Simulation summary

Task: estimate the B3LYP-D4/C-PCM with 12 explicit outer waters result for the monoanion [Hf(C<sub>4</sub>H<sub>3</sub>O<sub>6</sub>)(OH)<sub>2</sub>(H<sub>2</sub>O)]⁻ in water solution (octahedral, singlet, ligand bound by 1 alcohol O and 2 carboxyl O, protonated at alcohol O; ligand, in any protonation state: L-tartrate).
Answer: mean bond length from Hf to the ligand's alcohol O 2.062 Å, d<sub>av</sub>(Hf–O_carboxyl) 2.242 Å, Hf–O(H) bond length (avg.) 2.014 Å, average Hf–OH₂ bond length 2.199 Å, count of donated hydrogen bonds to outer-sphere water 4 and count of accepted hydrogen bonds from outer-sphere water 8